Within PBEsol ΔSCF on r2SCAN geometries, the vacancy–Ge complex (v_C–Ge_Si) in 4H-SiC (No. 186) (4H polytype, charge 0, on the C site with 4 Si at 1.89 Å and the Si site with 4 C at 1.89 to 1.90 Å, atom: Ge with 3 C at 1.96 to 2.10 Å, part of the defect) (remark: such values missed their lab check) is found to have a Ge 2p binding energy minus that of germanium substituting for silicon in charge state 0 of -0.44 eV.
Within HSE06 ΔSCF on r2SCAN geometries, a vacancy of O next to interstitial H in alpha-quartz GeO2 (P3121) (charge -1, atom: Ge with 3 O at 1.78 to 1.80 Å and 1 Ge at 2.51 Å, 1.5 Å from the defect) (remark: such values missed their lab check) is found to have a binding-energy shift of the Ge 2p photoemission peak from its position in the defect-free material of -1.31 eV.
A Ge atom (bonded to 1 Si at 2.40 Å and 2 Ge at 2.44 to 2.58 Å; 2.1 Å from the defect's centre; 6.3 Å into the Si0.5Ge0.5 from the interface) at a Si vacancy (charge 0; 4.9 Å into the Si0.5Ge0.5 from the interface) in a stack of pseudomorphic Si0.5Ge0.5/Si(001) was studied in r2SCAN ΔSCF on HSE06 geometries (remark: atoms' shifts narrowly missed their lab check; one small model of the interface), where its XPS binding-energy shift of Ge 2p from the same atom's defect-free value equals -0.17 eV.
Within r2SCAN ΔSCF, the In–Ge complex (In_Ga–Ge_Ga) in monoclinic Ga2O3 (charge +1, on the Ga site with 4 O at 1.84 to 1.87 Å and the Ga site with 6 O at 1.94 to 2.07 Å, atom: Ge with 4 O at 1.76 to 1.78 Å, part of the defect) (remark: such values missed their lab check) is found to have a Ge 2p binding energy minus that of germanium substituting for gallium in charge state +1 of -0.01 eV, an initial-state Ge 2p binding-energy shift with respect to the Ge_Ga defect with charge +1 of -0.01 eV and a core-hole screening contribution to the Ge 2p binding-energy shift with respect to substitutional Ge_Ga with charge +1 of 0.00 eV.
Ge on Al's site next to Ge on Al's site in wurtzite AlN (P63mc) (charge 0, atom: Ge with 3 N at 2.00 to 2.01 Å, part of the defect) was studied in r2SCAN ΔSCF (remark: such values missed their lab check), where its Ge 2p binding energy minus that of germanium substituting for aluminum in charge state +1 equals -2.20 eV, its initial-state Ge 2p binding-energy shift with respect to the Ge_Al defect with charge +1 equals -1.99 eV and its core-hole screening contribution to the Ge 2p binding-energy shift with respect to substitutional Ge_Al with charge +1 equals -0.21 eV.
A Ge atom (bonded to 2 O at 1.76 to 1.98 Å and 2 Ge at 2.42 to 2.45 Å; 2.4 Å from the defect's centre; 1.0 Å into the Ge from the interface) at interstitial H (charge +1; 1.0 Å into the amorphous GeO2 from the interface) in a stack of GeO2 on Ge(001) was studied in HSE06 ΔSCF (remark: atoms' shifts narrowly missed their lab check; one small model of the interface), where its XPS binding-energy shift of Ge 2p from the same atom's defect-free value equals 0.70 eV.
Within r2SCAN ΔSCF, the Sb–P complex (Sb_Si–P_Ge) in zinc-blende SiGe (No. 216) (an ordered alloy, charge 0, atom: Ge with 3 Si at 2.37 to 2.39 Å and 1 Sb at 2.62 Å, 2.6 Å from the defect) (remark: such values missed their lab check; one k-point can split like atoms by about 0.3 eV) is found to have a binding-energy shift of the Ge 2p photoemission peak from its position in the defect-free material of -0.01 eV, a Ge 2p initial-state CLS vs. defect-free bulk of 0.05 eV and a final-state term of the Ge 2p CLS (referenced to the defect-free bulk) of -0.06 eV.
Within HSE06 ΔSCF, a Ge atom (bonded to 2 Si at 2.42 to 2.48 Å and 1 Ge at 2.51 Å; 0.0 Å from the defect's centre; 0.9 Å into the Si0.25Ge0.75 from the interface) at a Ge dangling bond (backed by two Si and one Ge) (charge -1; 0.9 Å into the Si0.25Ge0.75 from the interface) in a stack of SiO2 on strain-relaxed Si0.25Ge0.75(001) (remark: atoms' shifts narrowly missed their lab check; one small model of the interface; the alloy is an ordered stand-in) is found to have a XPS binding-energy shift of Ge 2p from the same atom's defect-free value of -1.28 eV.